| compound | space group | system | measured | theory | result |
|---|---|---|---|---|---|
| magnesium beryllium sulfide (MgBeS2) | P3m1, No. 156 | - | - | HSE06 | calculated minimum direct band gap 4.31 eV |
| thallium mercury palladium fluoride (Tl2HgPdF6) | Fm-3m, No. 225 | - | - | r2SCAN | maximum local moment m_max 1.30 μB; magnetic polarization J 0.00 T; energy change from FM to the most stable non-FM ordering -73 meV per magnetic atom |
| cesium molybdenum chloride (Cs3Mo2Cl9) | P6_3/mmc, No. 194 | - | - | r2SCAN+U+rVV10 | maximum local moment m_max 2.04 μB; magnetic polarization J 0.00 T; energy change from FM to the most stable non-FM ordering -50 meV per magnetic atom |
| calcium zirconium iodide (Ca2ZrI6) | P2/m, No. 10 | - | - | r2SCAN+rVV10 | density 4.55 g/cm^3; atomisation energy per atom 3.62 eV atom⁻¹ |
| ordered In0.25Al0.75P | Pm, No. 6 | - | - | HSE06 | calculated minimum direct band gap 2.46 eV; density 3.06 g/cm^3; formation energy with respect to competing phases 19 meV/atom |
| hafnium molybdenum iodide (HfMoI7) | Cm, No. 8 | - | - | r2SCAN+rVV10 | density 5.65 g/cm^3; formation energy with respect to competing phases 1 meV/atom; atomisation energy per atom 3.27 eV atom⁻¹ |
| lithium chromium manganese phosphide (Li4CrMn2P3) | P2_1/m, No. 11 | - | - | r2SCAN | maximum local moment m_max 3.84 μB; magnetic polarization J 0.00 T; energy change from FM to the most stable non-FM ordering -496 meV per magnetic atom |
| WCo3B2 | P6/mmm | - | - | r2SCAN | compression modulus 325 GPa |
| silver zirconium fluoride (Ag6ZrF14) | C2/m, No. 12 | - | - | r2SCAN | clamped-ion permittivity ε∞ computed with the r2SCAN functional 5.74 |
| Ca-Pt-Be compound CaPtBe | P6_3/mmc, No. 194 | no spin | - | r2SCAN | shear modulus μ 32 GPa; Young's modulus 86 GPa |
| Be-Al compound Be5Al | F-43m, No. 216 | - | - | r2SCAN | compression modulus 118 GPa |
| PdCs2Br4F2 | I4/mmm, No. 139 | - | - | r2SCAN+rVV10 | magnetic moment 0.0 Bohr magnetons per atom |
| CaCu5-type Cu5La | P6/mmm, No. 191 | - | Debye temperature 258.9 K (Haucke compound, polycrystal, calorimetric, low-temperature calorimetry) | r2SCAN, from the elastic constants | polycrystalline P-wave velocity VP 4.28 km s⁻¹; transverse elastic wave velocity vt of the polycrystalline material 1.95 km s⁻¹; Debye temperature θD calculated from elastic constants 262 K |
| CaAuF7 | Imma | - | - | HSE06 | calculated minimum direct band gap 3.39 eV |
| calcium lanthanum titanium nitride (Ca3La2Ti2N6) | I4/mmm, No. 139 | - | - | the learned potential PET-MAD, at its own relaxed structure and not DFT's | MLIP equilibrium volume V0 18.44 A^3/atom; formation energy of the structure optimised solely with a machine-learnt potential -1.279 eV atom⁻¹; ML-predicted energy above hull at the ML-relaxed geometry 248 meV/atom |
| IrSeI | F-43m, No. 216 | - | - | r2SCAN+D4 | density 8.21 g/cm^3; formation energy with respect to competing phases 43 meV/atom |
| sodium titanium chloride (Na2TiCl4) | Pbam, No. 55 | - | - | PBEsol+DMFT at 600 K | proportion of states on the magnetic ions at that gap's poorer edge 92 % |
| Ba4XeF14 | I4/m, No. 87 | - | - | HSE06 | magnetic moment 0.0 Bohr magnetons per atom |
| thorium titanium hydride (ThTi2H6) | R3, No. 146 | - | - | r2SCAN | V/N 9 A^3/atom |
| CaMgBeP2 | P3m1 | - | - | r2SCAN | calculated energy gap 1.6 eV |
| Ta-W-Ni compound Ta3W5Ni4 | P4/mmm, No. 123 | - | - | r2SCAN | E_f -0.2 eV atom⁻¹ |
| sodium lithium niobium oxide (NaLi2NbO4) | P2_1/m, No. 11 | - | - | r2SCAN | magnetic moment 0.0 Bohr magnetons per atom |
| Y3Au3Sb4 | I-43d | - | - | HSE06 with spin-orbit coupling | Eg,dir − Eg (HSE06+SOC) 0.12 eV; decrease in the HSE06 bandgap on including SOC 0.11 eV |
| mercury iridium fluoride (HgIrF6) | R-3, No. 148 | - | - | r2SCAN | V/N 14 A^3/atom |
| U-Tc-Al compound UTc2Al | Fm-3m, No. 225 | - | - | PBE | maximum local moment m_max 0.65 μB; magnetic polarization J 0.00 T; Fermi-level spin polarization magnitude 0.0 %; energy change from FM to the most stable non-FM ordering -2 meV per magnetic atom |
| Ta-V-Al compound Ta2V3Al15 | I4/mmm, No. 139 | - | - | PBE | shear modulus μ 101 GPa; Young's modulus 238 GPa |
| Mg-Zr-Pt compound Mg2Zr6Pt | I4/mmm, No. 139 | - | - | PBEsol, harmonic | lowest Γ-point optical phonon frequency (PBEsol, negative if imaginary) 40 cm⁻¹; GGA-PBEsol frequency of the top Gamma-point phonon excluding the LO shift 218 cm⁻¹; lowest phonon frequency at cell-doubling q-points (PBEsol, negative if imaginary) -57 cm⁻¹; PBEsol frequency of the most unstable phonon mode (negative, or 0 if no mode is unstable) -57 cm⁻¹; maximum lattice vibrational frequency at the PBEsol level 240 cm⁻¹ |
| Eu(OH)3 | P63/m | U: 5, valence: 3 | - | r2SCAN+U, with Eu³⁺ and U = 5 eV | r2SCAN+U bandgap with 4f electrons treated as valence 2.15 eV |
| Pd-Zn compound Pd2Zn | Pnma, No. 62 | - | - | r2SCAN | shear modulus μ 51 GPa; Young's modulus 140 GPa |
| lead manganese iodide (Pb2MnI6) | R-3m, No. 166 | - | - | r2SCAN | magnetic polarization (J = μ_0M) from r2SCAN 0.17 T |
| scandium platinum silicide (Sc2Pt3Si2) | Pbam, No. 55 | - | - | r2SCAN | density 10.82 g/cm^3; formation energy with respect to competing phases -35 meV/atom; atomisation energy per atom 6.19 eV atom⁻¹; total DOS at the Fermi energy 0.17 per eV per atom |
| cesium lithium aluminum hydride (Cs2LiAlH6) | P-3m1, No. 164 | - | - | HSE06 | calculated energy gap 3.7 eV |